Calculated properties

Q: What does r2SCAN+rVV10 give for S2 Se1 Tl1 U1 (Pmmn)?
A: The effective mass of electrons is 1.30 m_e.

Q: What does r2SCAN+U give for F6 Mn1 Sn1 (R-3)?
A: The nearest-neighbour bond length d(Sn–F) is 1.97 Å and the nearest-neighbour bond length d(Mn–F) is 2.11 Å.

Q: What does DFT (r2SCAN) give for α-Ce3Al?
A: The ħω_p (intraband, unscreened) is 1.86 eV, the unscreened plasma energy (minimum over polarisation directions) is 1.24 eV, the lowest plasmon energy ħω_pl is 11.84 eV, the quasi-static Q_LSPR (−ε1/ε2) at 633 nm is 0.22, the fraction of incident sunlight absorbed by an opaque specimen is 36 % and the VLT (10 nm film) is 17 %.

Task: estimate the DFT (r2SCAN) result for Hf1 Pd1 Sc2 (P4/mmm).
Answer: hyperbolic bandwidth 0.00 eV and mean imaginary part of the interband dielectric function from 800 to 2500 nm 43